Calculated properties

[DFT (r2SCAN)] CaZn₂ (space group No. 74): isotropic shear modulus = 27.0 GPa, aggregate Young's modulus = 68.6 GPa, Poisson coefficient ν in the isotropic approximation = 0.272, C11 = 117 GPa, C12 = 14.5 GPa, C13 = 37.1 GPa